At the GGA-PBEsol level, zinc in an interstitial position (Zn_i) in monoclinic zirconium dioxide (in the energetically most favorable arrangement on its migration route) (remark: a rival form or path lies close; not checked against measurements) shows a P_min (q = +2, EF at VBM), lowest principal value of the elastic dipole tensor Pij (P > 0 for expansion) of -0.8 eV, an elastic dipole P_mid (intermediate eigenvalue, positive for outward expansion of the crystal), charge +2, EF = VBM of 7.4 eV and a largest elastic dipole eigenvalue at charge +2, Fermi energy at the valence-band maximum (positive if the lattice expands) of 14.6 eV.
According to GGA-PBEsol, nitrogen in an interstitial position (N_i) in c-indium(III) oxide (in the energetically most favorable arrangement on its migration route) (remark: a rival form or path lies close; not checked against measurements) has a P_min (q = +3, EF at VBM), lowest principal value of the elastic dipole tensor Pij (P > 0 for expansion) of 15.7 eV, an elastic dipole P_mid (intermediate eigenvalue, positive for outward expansion of the crystal), charge +3, EF = VBM of 18.2 eV and a largest elastic dipole eigenvalue at charge +3, Fermi energy at the valence-band maximum (positive if the lattice expands) of 20.5 eV.
According to HSE06 hybrid DFT, a substitutional platinum impurity at the gallium site (PtGa) in InGaZnO4 (IGZO) (space group P2/m) (ordered cation sublattice, most stable configuration taken separately for each charge state) (remark: the supercell may bias an open shell's anisotropy; not checked against measurements) has a minimum principal component of the elastic dipole tensor for q = 0 (positive = expansive) of 2.8 eV, a median of the three elastic dipole tensor eigenvalues for the defect with charge 0 (positive when the crystal tends to expand) of 5.5 eV and a maximum eigenvalue of the elastic dipole tensor Pij for q = 0 (positive = expansive) of 13.1 eV.
At the r2SCAN meta-GGA level, C on O's site next to C on O's site in monoclinic HfO2 (space group P21/c) (in its lowest form at each charge) (remark: not checked against measurements) shows a minimum principal component of the elastic dipole tensor for q = 0 (positive = expansive) of 0.5 eV, a median of the three elastic dipole tensor eigenvalues for the defect with charge 0 (positive when the crystal tends to expand) of 8.2 eV and a maximum eigenvalue of the elastic dipole tensor Pij for q = 0 (positive = expansive) of 20.9 eV.
According to r2SCAN meta-GGA, a substitutional iron impurity at the copper site (FeCu) in theta-copper dialuminide (space group I4/mcm) (remark: not checked against measurements) has a lowest principal value of the force dipole tensor (positive when it dilates the crystal) of -2.9 eV, an intermediate eigenvalue of the elastic dipole tensor (positive for lattice expansion) of -0.3 eV and a highest principal component of the elastic dipole tensor, P_max (positive for expansion of the host) of -0.3 eV.
At the DD-r²SCAN level, a substitutional nitrogen impurity at the oxygen site (NO) in θ-aluminum oxide (most stable configuration of each charge state) (remark: not checked against measurements) shows a P_min (q = +1, EF at VBM), lowest principal value of the elastic dipole tensor Pij (P > 0 for expansion) of -9.0 eV, an elastic dipole P_mid (intermediate eigenvalue, positive for outward expansion of the crystal), charge +1, EF = VBM of 6.9 eV and a largest elastic dipole eigenvalue at charge +1, Fermi energy at the valence-band maximum (positive if the lattice expands) of 12.8 eV.
According to r2SCAN meta-GGA, a substitutional chromium impurity at the silicon site (CrSi) in 4H-silicon carbide (most stable configuration of each charge state) (remark: not checked against measurements) has a minimum principal component of the elastic dipole tensor for q = 0 (positive = expansive) of 3.2 eV, a median of the three elastic dipole tensor eigenvalues for the defect with charge 0 (positive when the crystal tends to expand) of 4.7 eV and a maximum eigenvalue of the elastic dipole tensor Pij for q = 0 (positive = expansive) of 4.7 eV.
According to r2SCAN meta-GGA, hydrogen in an interstitial position (H_i) in c-boron arsenide (most stable configuration of each charge state) (remark: not checked against measurements) has a P_min (q = -1, EF at VBM), lowest principal value of the elastic dipole tensor Pij (P > 0 for expansion) of 3.5 eV, an elastic dipole P_mid (intermediate eigenvalue, positive for outward expansion of the crystal), charge -1, EF = VBM of 3.5 eV and a largest elastic dipole eigenvalue at charge -1, Fermi energy at the valence-band maximum (positive if the lattice expands) of 10.4 eV.
According to r2SCAN meta-GGA, a substitutional copper impurity at the hafnium site (CuHf) in ordered Hf0.5Zr0.5O2 (space group Pc) (ordered phase of the alloy, minimum-energy defect configuration at each q) (remark: the supercell may bias an open shell's anisotropy; not checked against measurements) has a P_min (q = -2, EF at VBM), lowest principal value of the elastic dipole tensor Pij (P > 0 for expansion) of -3.1 eV, an elastic dipole P_mid (intermediate eigenvalue, positive for outward expansion of the crystal), charge -2, EF = VBM of 0.0 eV and a largest elastic dipole eigenvalue at charge -2, Fermi energy at the valence-band maximum (positive if the lattice expands) of 7.9 eV.
According to HSE06 hybrid DFT, interstitial Ga in rutile GeO2 (space group P42/mnm) (in the lowest form on its migration path) (remark: a rival form or path lies close; not checked against measurements) has a P_min (q = +3, EF at VBM), lowest principal value of the elastic dipole tensor Pij (P > 0 for expansion) of 24.4 eV, an elastic dipole P_mid (intermediate eigenvalue, positive for outward expansion of the crystal), charge +3, EF = VBM of 24.6 eV and a largest elastic dipole eigenvalue at charge +3, Fermi energy at the valence-band maximum (positive if the lattice expands) of 43.0 eV.
At the RPBE level, Cu on Ru's site next to a vacancy of Ru in hcp Ru (space group P63/mmc) (in the lowest form on its migration path) (remark: the same calculation in PBEsol missed its lab check) shows a lowest principal value of the force dipole tensor (positive when it dilates the crystal) of -10.3 eV, an intermediate eigenvalue of the elastic dipole tensor (positive for lattice expansion) of -8.4 eV and a highest principal component of the elastic dipole tensor, P_max (positive for expansion of the host) of -7.1 eV.
At the HSE06 hybrid DFT level, the vacancy-hydrogen pair (V_Zn–H_i) in B4 zinc(II) oxide (most stable configuration of each charge state) (remark: not checked against measurements) shows a P_min (q = +1, EF at VBM), lowest principal value of the elastic dipole tensor Pij (P > 0 for expansion) of 3.7 eV, an elastic dipole P_mid (intermediate eigenvalue, positive for outward expansion of the crystal), charge +1, EF = VBM of 6.5 eV and a largest elastic dipole eigenvalue at charge +1, Fermi energy at the valence-band maximum (positive if the lattice expands) of 7.0 eV.